Simulation summary

* α-quartz silica (#154), native oxygen interstitial (O_{i}), μ_tot(q = -1) = 1 μB, μ_tot(q = -2) = 0 μB, q = -2 in a metastable atomic configuration: HSE (remark: such energies were too low in their lab check) vertical emission energy for radiative capture of an electron by the defect in charge state -1 0.88 eV, vertical optical transition energy for electron ionization at q = -2 4.94 eV, vertical emission energy for radiative hole capture at charge state -2 2.88 eV, vertical excitation energy from the VBM to the defect level, initial charge state -1 6.94 eV
* the aqueous conversion of [Fe(C4H5NO4)(H2O)3]⁺ (octahedral, sextet, ligand bound by 1 amine N and 2 carboxyl O) to [Fe(C4H6NO4)(OH)(H2O)4]⁺ (octahedral, sextet, ligand bound by 1 carboxyl O, protonated at amine N), balanced by liquid water; ligand, in any protonation state: L-aspartate: LC-ωPBE-D3(BJ)/SMD//B3LYP-D4 with no outer waters (remark: not checked against measurements) standard Gibbs free energy change at 25 °C 25.4 kJ/mol